Simulation summary

With DFT-r2SCAN, we obtain for La6Rh2Sn (C2/m) a principal component of the electric field gradient at the rhodium site of 17.4 ×10²¹ V/m², an electric field gradient asymmetry η at the rhodium nucleus of 0.35, a principal component of the electric field gradient at the tin site of -4.22 ×10²¹ V/m² and an electric field gradient asymmetry η at the tin nucleus of 0.49.

With DFT-r2SCAN, we obtain for HgTlLiF6 (P-31c) a principal component of the electric field gradient at the lithium site of -0.032 ×10²¹ V/m², an electric field gradient asymmetry η at the lithium nucleus of 0.00, an abs(C_Q) for Li of 0.030 MHz, a highest NQR transition frequency for Li of 0.015 MHz, a principal component of the electric field gradient at the thallium site of 13.5 ×10²¹ V/m² and an electric field gradient asymmetry η at the thallium nucleus of 0.00.

Calculations on U2Na2SiO8F2 (I41/amd) with DFT-r2SCAN yield a principal component of the electric field gradient at the silicon site of -2.27 ×10²¹ V/m², an electric field gradient asymmetry η at the silicon nucleus of 0.00, a principal component of the electric field gradient at the fluorine site of 2.82 ×10²¹ V/m² and an electric field gradient asymmetry η at the fluorine nucleus of 0.27.

With r2SCAN+rVV10, we obtain for CH6N2OS (P21/c) a principal component of the electric field gradient at the carbon site of 3.22 ×10²¹ V/m², an electric field gradient asymmetry η at the carbon nucleus of 0.24, a principal component of the electric field gradient at the oxygen site of -13.6 ×10²¹ V/m², an electric field gradient asymmetry η at the oxygen nucleus of 0.82, an abs(C_Q) for O of 8.44 MHz and a highest NQR transition frequency for O of 2.30 MHz.

Calculations on Sc3MnGa5 (Amm2) with DFT-r2SCAN yield a principal component of the electric field gradient at the manganese site of -1.98 ×10²¹ V/m², an electric field gradient asymmetry η at the manganese nucleus of 0.05, an abs(C_Q) for Mn of 15.8 MHz and a highest NQR transition frequency for Mn of 4.73 MHz.

With DFT-r2SCAN, we obtain for ZnGe12Si16P3 (P1) a principal component of the electric field gradient at the zinc site of -4.11 ×10²¹ V/m², an electric field gradient asymmetry η at the zinc nucleus of 0.73, an abs(C_Q) for Zn of 12.1 MHz and a highest NQR transition frequency for Zn of 3.36 MHz.

With DFT-r2SCAN, we obtain for BiGa3Au4Ba2 (P-4m2) a principal component of the electric field gradient at the barium site of -2.30 ×10²¹ V/m², an electric field gradient asymmetry η at the barium nucleus of 0.46, an abs(C_Q) for Ba of 13.1 MHz, a highest NQR transition frequency for Ba of 6.79 MHz, a principal component of the electric field gradient at the bismuth site of -33.9 ×10²¹ V/m² and an electric field gradient asymmetry η at the bismuth nucleus of 0.00.

With r2SCAN+rVV10, we obtain for La3PSe2 (Immm) a principal component of the electric field gradient at the phosphorus site of 1.25 ×10²¹ V/m², an electric field gradient asymmetry η at the phosphorus nucleus of 0.40, a principal component of the electric field gradient at the selenium site of -1.55 ×10²¹ V/m² and an electric field gradient asymmetry η at the selenium nucleus of 0.01.

With DFT-r2SCAN, we obtain for InAg4Ba5 (P4/mmm) a principal component of the electric field gradient at the indium site of -9.81 ×10²¹ V/m², an electric field gradient asymmetry η at the indium nucleus of 0.00, an abs(C_Q) for In of 183 MHz and a highest NQR transition frequency for In of 30.5 MHz.

Calculations on Al2CuSrSi (I4mm) with DFT-r2SCAN yield a principal component of the electric field gradient at the silicon site of -1.13 ×10²¹ V/m² and an electric field gradient asymmetry η at the silicon nucleus of 0.00.

Calculations on Al2SiTe (I-42d) with r2SCAN+rVV10 yield a principal component of the electric field gradient at the tellurium site of -2.01 ×10²¹ V/m² and an electric field gradient asymmetry η at the tellurium nucleus of 0.00.

With r2SCAN+rVV10, we obtain for TaEu3As3O (Pnma) a principal component of the electric field gradient at the tantalum site of -14.4 ×10²¹ V/m², an electric field gradient asymmetry η at the tantalum nucleus of 0.84, an abs(C_Q) for Ta of 1102 MHz, a highest NQR transition frequency for Ta of 218 MHz, a principal component of the electric field gradient at the oxygen site of -0.18 ×10²¹ V/m² and an electric field gradient asymmetry η at the oxygen nucleus of 0.86.

With DFT-r2SCAN, we obtain for PdZr3 (Cmcm) a principal component of the electric field gradient at the palladium site of 12.2 ×10²¹ V/m², an electric field gradient asymmetry η at the palladium nucleus of 0.02, an abs(C_Q) for Pd of 195 MHz and a highest NQR transition frequency for Pd of 58.4 MHz.

Calculations on PdLaBN (P4/nmm) with DFT-r2SCAN yield a principal component of the electric field gradient at the lanthanum site of -7.62 ×10²¹ V/m², an electric field gradient asymmetry η at the lanthanum nucleus of 0.00, an abs(C_Q) for La of 38.0 MHz, a highest NQR transition frequency for La of 8.14 MHz, a principal component of the electric field gradient at the boron site of -2.13 ×10²¹ V/m² and an electric field gradient asymmetry η at the boron nucleus of 0.00.

With DFT-r2SCAN, we obtain for BaAu4Al8Ge (P4mm) a principal component of the electric field gradient at the barium site of 7.89 ×10²¹ V/m², an electric field gradient asymmetry η at the barium nucleus of 0.00, an abs(C_Q) for Ba of 45.0 MHz, a highest NQR transition frequency for Ba of 22.5 MHz, a principal component of the electric field gradient at the germanium site of 0.80 ×10²¹ V/m² and an electric field gradient asymmetry η at the germanium nucleus of 0.00.

With r2SCAN+rVV10, we obtain for Sr5In2P6 (Pbam) a principal component of the electric field gradient at the indium site of 13.7 ×10²¹ V/m², an electric field gradient asymmetry η at the indium nucleus of 0.06, an abs(C_Q) for In of 256 MHz and a highest NQR transition frequency for In of 42.7 MHz.

With r2SCAN+rVV10, we obtain for VBaTe3 (Cmc21) a principal component of the electric field gradient at the barium site of -2.98 ×10²¹ V/m², an electric field gradient asymmetry η at the barium nucleus of 0.75, an abs(C_Q) for Ba of 17.0 MHz, a highest NQR transition frequency for Ba of 9.25 MHz, a principal component of the electric field gradient at the vanadium site of 1.29 ×10²¹ V/m² and an electric field gradient asymmetry η at the vanadium nucleus of 0.44.

With r2SCAN+rVV10, we obtain for SnIn2HgBr4 (C2/m) a principal component of the electric field gradient at the indium site of 3.67 ×10²¹ V/m², an electric field gradient asymmetry η at the indium nucleus of 0.02, an abs(C_Q) for In of 68.5 MHz, a highest NQR transition frequency for In of 11.4 MHz, a principal component of the electric field gradient at the tin site of 1.87 ×10²¹ V/m² and an electric field gradient asymmetry η at the tin nucleus of 0.00.

Calculations on GaNi8Sb2 (C2/m) with DFT-r2SCAN yield a principal component of the electric field gradient at the gallium site of -3.56 ×10²¹ V/m², an electric field gradient asymmetry η at the gallium nucleus of 0.19, an abs(C_Q) for Ga of 14.7 MHz, a highest NQR transition frequency for Ga of 7.41 MHz, a principal component of the electric field gradient at the antimony site of -9.92 ×10²¹ V/m² and an electric field gradient asymmetry η at the antimony nucleus of 0.92.

Calculations on Sc2MgInN (P4/mmm) with DFT-r2SCAN yield a principal component of the electric field gradient at the nitrogen site of 1.93 ×10²¹ V/m², an electric field gradient asymmetry η at the nitrogen nucleus of 0.00, an abs(C_Q) for N of 0.956 MHz and a highest NQR transition frequency for N of 0.717 MHz.

With r2SCAN+rVV10, we obtain for TlMgTeI (P3m1) a principal component of the electric field gradient at the thallium site of -4.29 ×10²¹ V/m², an electric field gradient asymmetry η at the thallium nucleus of 0.00, a principal component of the electric field gradient at the magnesium site of 0.21 ×10²¹ V/m², an electric field gradient asymmetry η at the magnesium nucleus of 0.00, an abs(C_Q) for Mg of 0.995 MHz and a highest NQR transition frequency for Mg of 0.299 MHz.

Calculations on Be (P63/mmc) with DFT-r2SCAN yield a principal component of the electric field gradient at the beryllium site of -0.03 ×10²¹ V/m².

With DFT-r2SCAN, we obtain for SnPd4Ba2As3 (P-4m2) a principal component of the electric field gradient at the barium site of -2.89 ×10²¹ V/m², an electric field gradient asymmetry η at the barium nucleus of 0.70, an abs(C_Q) for Ba of 16.5 MHz, a highest NQR transition frequency for Ba of 8.89 MHz, a principal component of the electric field gradient at the tin site of -20.6 ×10²¹ V/m² and an electric field gradient asymmetry η at the tin nucleus of 0.00.

Calculations on C13H18N2O2S (P-1) with r2SCAN+rVV10 yield a principal component of the electric field gradient at the sulfur site of 3.95 ×10²¹ V/m², an electric field gradient asymmetry η at the sulfur nucleus of 0.38, an abs(C_Q) for S of 6.63 MHz and a highest NQR transition frequency for S of 3.39 MHz.